Calculations on Cd4Hg2S3Se3 [P3m1] with Stillinger-Weber (force field) yield a bulk modulus of 58 GPa.
Calculations on Ta2Co3Ag [R-3m] with MACE-MPA-0 (machine-learned potential) yield a bulk modulus of 207 GPa.
With PET-OMat-S (machine-learned potential), we obtain for Nb2ZrPdSi4 [Pm] a bulk modulus of 133 GPa.
With PET-OMat-S+D3(BJ) (machine-learned potential), we obtain for SiSSe [P3m1] (constrained to the GeSSe lattice) a bulk modulus of 32 GPa.
Calculations on Pb3Mg2S3Se2 [R3m] with PET-OMat-S (machine-learned potential) yield a bulk modulus of 53 GPa.
With PBEsol, we obtain for LiPb2ReO6 [Fm-3m] a bulk modulus of 107 GPa.
With PBE, we obtain for PbMgSSe [R3m] a bulk modulus of 37 GPa.
Calculations on marcasite-type RuAs2 with PET-OMAD-S+D3(BJ) (machine-learned potential) yield a bulk modulus of 163 GPa.